| Compound | Symmetry | System | Method | Remark | Result |
|---|---|---|---|---|---|
| Ir2Pd | I4/mmm | -3% axial strain in the [001] direction | PET-MAD-S 1.6 (machine-learned potential) | - | strain-induced change in total energy 11.40 meV atom⁻¹; σ (uniaxial, tension positive) -8.181 GPa |
| Ca4Cu2PbBi | R-3m | - | DFT-LDA | doubtful: it includes the strain energy of another functional's geometry | formation energy from the elements -0.41 eV per atom |
| ScGaO3 | R3c | - | DFT (PBEsol) | - | mean atomic volume 10.6 Å³/atom |
| Ca2HfZrO6 | P4/mmm | - | DFT (PBEsol) | - | mean atomic volume 13.6 Å³/atom |
| Mg2HfGeO6 | R3 | - | MACE-MPA-0 (machine-learned potential) | - | formation energy from the elements -2.76 eV per atom |
| ordered Ta0.75Nb0.25C | C2/m | +0.5% axial strain in the [001] direction | PET-OMat-S (machine-learned potential) | - | mean atomic volume 11.3 Å³/atom |
| TaHf2N3 | P-6m2 | - | DFT (PBEsol) | - | electronic DOS in a window of about ±0.2 eV centered on the Fermi energy 0.569 states/eV per atom |
| CuCd2ZnO4 | P3m1 | - | r2SCAN meta-GGA | - | net magnetic moment μ 0.12 μB/atom |